r²SCAN with HSE06 band edges run on silver copper sulfide in Pnma, Ag(Cu) center, under the most favorable growth conditions for the defect finished: E_form (EF at midgap) = 0.24 eV